Relaxed structures from a DFT study of atomic Cl adsorbed on Si-terminated CoSi2(111) precovered with 5.4 N per nm²

They can include metastable forms and reference structures, such as a clean host or a free molecule. Learned potentials proposed many of the starting structures, and made any amorphous part.

A slab (ClCo36N6Si72), relaxed in rev-vdW-DF2 with the first 54 atoms held:
115
Lattice="11.3475 0 0 -5.6737 9.8272 0 0 0 27.5" pbc="T T F"
Si 0 2.184 6
Si 3.783 2.184 6
Si 7.565 2.184 6
Si -1.891 5.46 6
Si 1.891 5.46 6
Si 5.674 5.46 6
Si -3.782 8.735 6
Si 0 8.735 6
Si 3.783 8.735 6
Co 1.891 1.092 6.772
Co 5.674 1.092 6.772
Co 9.456 1.092 6.772
Co 0 4.368 6.772
Co 3.783 4.368 6.772
Co 7.565 4.368 6.772
Co -1.891 7.643 6.772
Co 1.891 7.643 6.772
Co 5.674 7.643 6.772
Si 0 0 7.544
Si 3.783 0 7.544
Si 7.565 0 7.544
Si -1.891 3.276 7.544
Si 1.891 3.276 7.544
Si 5.674 3.276 7.544
Si -3.783 6.552 7.544
Si 0 6.552 7.544
Si 3.783 6.552 7.544
Si 1.891 1.092 9.088
Si 5.674 1.092 9.088
Si 9.456 1.092 9.088
Si 0 4.368 9.088
Si 3.783 4.368 9.088
Si 7.565 4.368 9.088
Si -1.891 7.643 9.088
Si 1.891 7.643 9.088
Si 5.674 7.643 9.088
Co 0 0 9.861
Co 3.783 0 9.861
Co 7.565 0 9.861
Co -1.891 3.276 9.861
Co 1.891 3.276 9.861
Co 5.674 3.276 9.861
Co -3.783 6.552 9.861
Co 0 6.552 9.861
Co 3.783 6.552 9.861
Si 0 2.184 10.633
Si 3.783 2.184 10.633
Si 7.565 2.184 10.633
Si -1.891 5.46 10.633
Si 1.891 5.46 10.633
Si 5.674 5.46 10.633
Si -3.782 8.735 10.633
Si 0 8.735 10.633
Si 3.783 8.735 10.633
Si 5.671 9.815 12.131
Si 7.544 0.046 12.151
Si 1.908 3.243 12.196
Si -1.879 3.286 12.178
Si 5.729 3.263 12.204
Si 0.031 6.54 12.18
Si 3.765 6.478 12.167
Si 7.566 6.524 12.188
Si -1.88 9.801 12.175
Co 3.713 8.712 12.83
Co 3.839 2.143 12.938
Co 0.031 8.746 12.927
Co -0.012 2.134 12.961
Co 1.883 5.424 12.977
Co -1.872 5.469 12.963
Co -3.8 8.738 13.002
Co 7.611 2.195 13.076
Co 5.666 5.413 13.068
Si 5.602 7.607 13.479
Si 1.918 1.144 13.7
Si 9.473 1.058 13.699
Si 3.763 4.309 13.716
Si -1.811 7.649 13.711
Si 1.886 7.596 13.741
Si 5.709 1.095 13.771
Si 0.003 4.32 13.768
Si 7.593 4.412 13.803
Si 3.766 8.728 15.047
Si -1.818 5.578 15.234
Si 0.143 8.739 15.199
Si -3.362 8.86 15.193
Si -0.048 2.138 15.276
Si 3.872 2.156 15.262
Si 7.716 2.255 15.341
Si 1.79 5.475 15.311
Si 5.872 5.751 15.424
Co 5.927 8.204 15.561
Co 1.885 1.077 16.031
Co 3.775 4.349 16.005
Co 5.843 1.07 16.128
Co -0.054 4.232 16.097
Co 1.927 7.643 16.074
Co -1.683 7.761 16.093
Co 7.713 4.502 16.196
N 7.809 1.014 16.637
Si 1.975 3.234 16.564
Co 9.499 2.298 16.7
Si 5.757 3.299 16.661
N 4.629 5.834 16.718
Si 3.871 0.143 16.774
Si 0.012 6.494 16.93
Si -3.786 6.995 16.873
Si 4.477 7.449 17.189
Si 0.36 0.078 17.303
N 6.109 8.078 17.615
N 10.218 0.79 17.736
Si -1.866 4.276 17.66
N 3.022 8.186 17.659
Si 8.642 0.084 17.869
N -0.405 5.136 17.914
Cl 7.708 0.472 19.667

A slab (ClCo36N6Si72), relaxed in rev-vdW-DF2 with the first 54 atoms held:
115
Lattice="11.3475 0 0 -5.6737 9.8272 0 0 0 27.5" pbc="T T F"
Si 0 2.184 6
Si 3.783 2.184 6
Si 7.565 2.184 6
Si -1.891 5.46 6
Si 1.891 5.46 6
Si 5.674 5.46 6
Si -3.782 8.735 6
Si 0 8.735 6
Si 3.783 8.735 6
Co 1.891 1.092 6.772
Co 5.674 1.092 6.772
Co 9.456 1.092 6.772
Co 0 4.368 6.772
Co 3.783 4.368 6.772
Co 7.565 4.368 6.772
Co -1.891 7.643 6.772
Co 1.891 7.643 6.772
Co 5.674 7.643 6.772
Si 0 0 7.544
Si 3.783 0 7.544
Si 7.565 0 7.544
Si -1.891 3.276 7.544
Si 1.891 3.276 7.544
Si 5.674 3.276 7.544
Si -3.783 6.552 7.544
Si 0 6.552 7.544
Si 3.783 6.552 7.544
Si 1.891 1.092 9.088
Si 5.674 1.092 9.088
Si 9.456 1.092 9.088
Si 0 4.368 9.088
Si 3.783 4.368 9.088
Si 7.565 4.368 9.088
Si -1.891 7.643 9.088
Si 1.891 7.643 9.088
Si 5.674 7.643 9.088
Co 0 0 9.861
Co 3.783 0 9.861
Co 7.565 0 9.861
Co -1.891 3.276 9.861
Co 1.891 3.276 9.861
Co 5.674 3.276 9.861
Co -3.783 6.552 9.861
Co 0 6.552 9.861
Co 3.783 6.552 9.861
Si 0 2.184 10.633
Si 3.783 2.184 10.633
Si 7.565 2.184 10.633
Si -1.891 5.46 10.633
Si 1.891 5.46 10.633
Si 5.674 5.46 10.633
Si -3.782 8.735 10.633
Si 0 8.735 10.633
Si 3.783 8.735 10.633
Si 3.82 0.014 12.186
Si 7.585 0.007 12.155
Si -1.884 3.276 12.172
Si 1.888 3.256 12.199
Si 5.714 3.266 12.201
Si 3.786 6.502 12.172
Si -3.776 6.556 12.184
Si 0.036 6.56 12.184
Si 5.68 9.803 12.155
Co -1.862 5.474 12.919
Co 3.78 8.691 12.883
Co -3.757 8.765 12.929
Co 0.051 8.754 12.933
Co -0.017 2.138 12.961
Co 3.808 2.185 12.959
Co 7.601 2.168 13.035
Co 1.886 5.435 12.996
Co 5.678 5.444 13.001
Si 9.469 1.045 13.71
Si 1.903 1.121 13.746
Si 5.676 1.104 13.749
Si 3.785 4.358 13.729
Si 7.594 4.4 13.715
Si 5.709 7.634 13.671
Si -1.859 7.689 13.678
Si -0.007 4.319 13.75
Si 1.892 7.612 13.78
Si 3.802 8.697 15.073
Si -1.868 5.549 15.152
Si -3.769 8.816 15.221
Si 0.075 8.775 15.213
Si -0.108 2.167 15.284
Si 3.792 2.225 15.286
Si 7.614 2.291 15.279
Si 1.711 5.47 15.326
Si 5.763 5.496 15.348
Co 5.786 7.674 15.943
Co 3.748 4.475 16.033
Co -1.815 7.773 15.972
Co 1.814 1.147 16.092
Co 5.697 1.107 16.084
Co -0.181 4.241 16.091
Co 7.681 4.432 16.121
Co 1.799 7.614 16.122
Si 1.932 3.312 16.623
N 4.524 6.14 16.642
Si 3.737 0.104 16.65
N 7.565 1.128 16.657
Co 9.371 2.433 16.663
Si 5.694 3.337 16.684
Si -3.585 6.614 16.669
Si -0.11 6.537 16.858
Si 3.013 9.751 17.092
Si 0.248 0.101 17.327
N 10.062 0.888 17.503
Si 4.256 7.467 17.687
Si -2.058 4.341 17.831
N -0.576 5.204 17.825
N 2.739 8.216 17.837
N 5.748 8.293 17.893
Cl 8.712 3.967 19.79

A slab (ClCo36N6Si72), relaxed in rev-vdW-DF2 with the first 54 atoms held:
115
Lattice="11.3475 0 0 -5.6737 9.8272 0 0 0 27.5" pbc="T T F"
Si 0 2.184 6
Si 3.783 2.184 6
Si 7.565 2.184 6
Si -1.891 5.46 6
Si 1.891 5.46 6
Si 5.674 5.46 6
Si -3.782 8.735 6
Si 0 8.735 6
Si 3.783 8.735 6
Co 1.891 1.092 6.772
Co 5.674 1.092 6.772
Co 9.456 1.092 6.772
Co 0 4.368 6.772
Co 3.783 4.368 6.772
Co 7.565 4.368 6.772
Co -1.891 7.643 6.772
Co 1.891 7.643 6.772
Co 5.674 7.643 6.772
Si 0 0 7.544
Si 3.783 0 7.544
Si 7.565 0 7.544
Si -1.891 3.276 7.544
Si 1.891 3.276 7.544
Si 5.674 3.276 7.544
Si -3.783 6.552 7.544
Si 0 6.552 7.544
Si 3.783 6.552 7.544
Si 1.891 1.092 9.088
Si 5.674 1.092 9.088
Si 9.456 1.092 9.088
Si 0 4.368 9.088
Si 3.783 4.368 9.088
Si 7.565 4.368 9.088
Si -1.891 7.643 9.088
Si 1.891 7.643 9.088
Si 5.674 7.643 9.088
Co 0 0 9.861
Co 3.783 0 9.861
Co 7.565 0 9.861
Co -1.891 3.276 9.861
Co 1.891 3.276 9.861
Co 5.674 3.276 9.861
Co -3.783 6.552 9.861
Co 0 6.552 9.861
Co 3.783 6.552 9.861
Si 0 2.184 10.633
Si 3.783 2.184 10.633
Si 7.565 2.184 10.633
Si -1.891 5.46 10.633
Si 1.891 5.46 10.633
Si 5.674 5.46 10.633
Si -3.782 8.735 10.633
Si 0 8.735 10.633
Si 3.783 8.735 10.633
Si 3.726 6.473 12.148
Si 5.634 9.814 12.141
Si 7.526 0.07 12.155
Si 1.91 3.227 12.189
Si 5.717 3.226 12.19
Si -1.877 3.292 12.168
Si -3.75 6.539 12.156
Si 0.039 6.562 12.186
Si -1.885 9.806 12.191
Co 5.671 5.397 12.925
Co 3.63 8.688 12.896
Co -0.006 2.126 12.955
Co 3.833 2.155 12.967
Co 1.871 5.399 12.979
Co -1.865 5.482 12.955
Co -3.824 8.727 13.025
Co 0.041 8.752 12.975
Co 7.61 2.216 13.07
Si 5.578 7.587 13.367
Si 1.925 1.142 13.73
Si 9.463 1.101 13.703
Si -0.028 4.298 13.743
Si 3.792 4.344 13.734
Si -1.818 7.673 13.722
Si 5.713 1.093 13.796
Si 7.59 4.438 13.753
Si 1.861 7.569 13.804
Si 4.078 8.969 15.049
Si 1.739 5.323 15.247
Si -1.82 5.581 15.203
Si 5.836 5.575 15.232
Si -3.416 8.923 15.227
Si 0.008 2.136 15.262
Si 3.911 2.233 15.295
Si 7.69 2.382 15.321
Si 0.19 8.754 15.324
Co 5.978 7.884 15.449
Co 1.972 1.143 16.087
Co 5.854 1.18 16.131
Co -0.078 4.203 16.104
Co 3.808 4.499 16.057
Co -1.736 7.759 16.067
Co 7.737 4.547 16.196
Co 1.909 7.317 16.158
Si 1.987 3.268 16.639
N 3.237 8.63 16.631
N 7.742 1.287 16.736
Co 9.52 2.37 16.65
Si 5.704 3.467 16.699
Si 3.928 0.137 16.753
Si -3.779 6.89 16.839
N 3.299 6.092 16.904
Si -0.046 6.477 16.854
Si 4.454 7.348 16.944
Si -5.284 9.825 17.2
N 6.048 7.99 17.547
Si 8.704 0.208 17.629
N 10.301 0.835 17.671
Si -1.879 4.311 17.677
N -0.41 5.163 17.915
Cl 2.203 9.497 19.424

A slab (ClCo36N6Si72), relaxed in rev-vdW-DF2 with the first 54 atoms held:
115
Lattice="11.3475 0 0 -5.6737 9.8272 0 0 0 27.5" pbc="T T F"
Si 0 2.184 6
Si 3.783 2.184 6
Si 7.565 2.184 6
Si -1.891 5.46 6
Si 1.891 5.46 6
Si 5.674 5.46 6
Si -3.782 8.735 6
Si 0 8.735 6
Si 3.783 8.735 6
Co 1.891 1.092 6.772
Co 5.674 1.092 6.772
Co 9.456 1.092 6.772
Co 0 4.368 6.772
Co 3.783 4.368 6.772
Co 7.565 4.368 6.772
Co -1.891 7.643 6.772
Co 1.891 7.643 6.772
Co 5.674 7.643 6.772
Si 0 0 7.544
Si 3.783 0 7.544
Si 7.565 0 7.544
Si -1.891 3.276 7.544
Si 1.891 3.276 7.544
Si 5.674 3.276 7.544
Si -3.783 6.552 7.544
Si 0 6.552 7.544
Si 3.783 6.552 7.544
Si 1.891 1.092 9.088
Si 5.674 1.092 9.088
Si 9.456 1.092 9.088
Si 0 4.368 9.088
Si 3.783 4.368 9.088
Si 7.565 4.368 9.088
Si -1.891 7.643 9.088
Si 1.891 7.643 9.088
Si 5.674 7.643 9.088
Co 0 0 9.861
Co 3.783 0 9.861
Co 7.565 0 9.861
Co -1.891 3.276 9.861
Co 1.891 3.276 9.861
Co 5.674 3.276 9.861
Co -3.783 6.552 9.861
Co 0 6.552 9.861
Co 3.783 6.552 9.861
Si 0 2.184 10.633
Si 3.783 2.184 10.633
Si 7.565 2.184 10.633
Si -1.891 5.46 10.633
Si 1.891 5.46 10.633
Si 5.674 5.46 10.633
Si -3.782 8.735 10.633
Si 0 8.735 10.633
Si 3.783 8.735 10.633
Si 0.032 0.002 12.165
Si 3.85 0 12.2
Si 7.557 0.038 12.181
Si 1.938 3.228 12.221
Si 5.66 3.229 12.18
Si 9.462 3.259 12.193
Si -3.752 6.526 12.166
Si 3.78 6.54 12.16
Si 0.045 6.56 12.198
Co 1.923 5.443 12.947
Co 5.662 5.414 12.888
Co -1.858 5.461 12.934
Co -3.722 8.731 12.907
Co 3.766 8.764 12.865
Co 0.001 2.151 12.971
Co 7.54 2.205 12.996
Co 0.053 8.745 13.008
Co 3.83 2.132 13.079
Si 5.677 7.645 13.523
Si 0.022 4.337 13.693
Si 7.58 4.404 13.717
Si -1.833 7.644 13.737
Si 1.882 1.067 13.772
Si 9.428 1.1 13.765
Si 3.784 4.329 13.767
Si 1.931 7.624 13.768
Si 5.717 1.066 13.866
Si 5.66 5.495 15.123
Si 3.853 8.716 15.09
Si -1.85 5.469 15.245
Si -3.673 8.692 15.177
Si -0.051 2.066 15.334
Si 7.624 2.355 15.293
Si 1.951 5.41 15.26
Si 0.146 8.676 15.328
Si 3.797 2.096 15.413
Co 5.702 7.644 15.716
Co 0.019 4.334 15.951
Co 1.906 0.969 16.133
Co 9.333 1.103 16.081
Co 3.731 4.323 16.09
Co 7.568 4.552 16.054
Co 2.042 7.511 16.112
Co -1.797 7.644 16.071
Co 5.989 0.991 16.311
Si 1.78 3.168 16.647
N 4.925 2.588 16.723
Si 0.037 6.48 16.669
Si -1.888 3.394 16.817
Si -1.906 9.732 16.771
Si -3.767 6.726 16.88
N 7.564 0.508 17.052
Si 5.799 4.014 17.212
Si -5.312 9.491 17.254
Si 4.553 6.775 17.517
N 6.144 7.673 17.703
Si 3.08 9.272 17.69
N 10.198 0.319 17.763
N 4.57 5.09 17.782
N 3.075 7.593 17.877
Cl -1.902 3.415 18.917

A slab (Co36N6Si72), relaxed in rev-vdW-DF2 with the first 54 atoms held:
114
Lattice="11.3475 0 0 -5.6737 9.8272 0 0 0 27.5" pbc="T T F"
Si 0 2.184 6
Si 3.783 2.184 6
Si 7.565 2.184 6
Si -1.891 5.46 6
Si 1.891 5.46 6
Si 5.674 5.46 6
Si -3.782 8.735 6
Si 0 8.735 6
Si 3.783 8.735 6
Co 1.891 1.092 6.772
Co 5.674 1.092 6.772
Co 9.456 1.092 6.772
Co 0 4.368 6.772
Co 3.783 4.368 6.772
Co 7.565 4.368 6.772
Co -1.891 7.643 6.772
Co 1.891 7.643 6.772
Co 5.674 7.643 6.772
Si 0 0 7.544
Si 3.783 0 7.544
Si 7.565 0 7.544
Si -1.891 3.276 7.544
Si 1.891 3.276 7.544
Si 5.674 3.276 7.544
Si -3.783 6.552 7.544
Si 0 6.552 7.544
Si 3.783 6.552 7.544
Si 1.891 1.092 9.088
Si 5.674 1.092 9.088
Si 9.456 1.092 9.088
Si 0 4.368 9.088
Si 3.783 4.368 9.088
Si 7.565 4.368 9.088
Si -1.891 7.643 9.088
Si 1.891 7.643 9.088
Si 5.674 7.643 9.088
Co 0 0 9.861
Co 3.783 0 9.861
Co 7.565 0 9.861
Co -1.891 3.276 9.861
Co 1.891 3.276 9.861
Co 5.674 3.276 9.861
Co -3.783 6.552 9.861
Co 0 6.552 9.861
Co 3.783 6.552 9.861
Si 0 2.184 10.633
Si 3.783 2.184 10.633
Si 7.565 2.184 10.633
Si -1.891 5.46 10.633
Si 1.891 5.46 10.633
Si 5.674 5.46 10.633
Si -3.782 8.735 10.633
Si 0 8.735 10.633
Si 3.783 8.735 10.633
Si 0.03 0.003 12.164
Si 3.846 0.002 12.196
Si 7.555 0.038 12.177
Si 1.932 3.229 12.222
Si 5.658 3.231 12.179
Si 9.463 3.26 12.194
Si -3.752 6.529 12.166
Si 3.777 6.538 12.164
Si 0.042 6.56 12.197
Co 5.668 5.415 12.892
Co -1.857 5.462 12.931
Co -3.726 8.733 12.907
Co 3.764 8.768 12.87
Co -0.004 2.152 12.972
Co 7.542 2.207 12.986
Co 1.914 5.439 12.951
Co 0.051 8.745 13.003
Co 3.828 2.135 13.074
Si 5.676 7.645 13.53
Si 0.022 4.335 13.731
Si 7.581 4.408 13.725
Si -1.837 7.647 13.732
Si 1.881 1.067 13.767
Si 9.425 1.099 13.775
Si 3.784 4.333 13.765
Si 1.927 7.624 13.767
Si 5.712 1.063 13.857
Si 5.673 5.493 15.13
Si 3.844 8.718 15.095
Si -1.847 5.481 15.223
Si -3.684 8.69 15.175
Si -0.043 2.066 15.32
Si 7.597 2.337 15.264
Si 1.943 5.414 15.262
Si 0.138 8.672 15.322
Si 3.785 2.098 15.403
Co 5.692 7.645 15.723
Co 0.016 4.335 16.019
Co 1.9 0.969 16.132
Co 9.324 1.13 16.119
Co 3.725 4.325 16.083
Co 7.582 4.528 16.091
Co 2.035 7.514 16.11
Co -1.807 7.638 16.067
Co 5.989 0.983 16.308
N 4.915 2.58 16.713
Si 1.784 3.163 16.667
Si -1.89 3.387 16.678
Si 0.029 6.49 16.691
Si -1.91 9.728 16.759
Si -3.775 6.725 16.874
N 7.554 0.487 17.069
Si 5.782 4.002 17.203
Si -5.326 9.484 17.247
Si 4.551 6.761 17.526
N 6.139 7.667 17.711
Si 3.076 9.253 17.694
N 10.189 0.313 17.783
N 4.569 5.079 17.8
N 3.072 7.576 17.889
